{"formula": "gaseous (tert-butylimido)tris(diethylamido)niobium (Nb(NtBu)(NEt2)3)", "case": "Nb atom (bonded to 4 N), molecule in vacuo", "xc": "HSE06 ΔSCF on r2SCAN+rVV10 geometries", "remark": "its lab check passed, but lacked some of these elements; its calibration, in a metal, may not carry over; less sure for a transition metal in a compound", "binding energy Eb of the niobium 3d5/2 level with respect to the vacuum level on a scale anchored to one measured peak [eV]": 209.61}
{"formula": "clean RuAl(110)", "case": "Nb atom (in Cl3Nb; bonded to 3 Cl, and to 2 Ru and 2 Al of the surface) of reacted NbCl5 (split into Cl3Nb (on Al and Ru) and 2 × Cl (on Al and Ru)), adsorbed at an areal density of 1.00/nm²", "xc": "r2SCAN ΔSCF on r2SCAN+rVV10 geometries", "remark": "its lab check passed, but had no case like this; its calibration, in a metal, may not carry over; other products may be lower; less sure for a transition metal in a compound", "niobium 3d5/2 electron binding energy below the Fermi level after calibration against a single experimental peak [eV]": 204.53}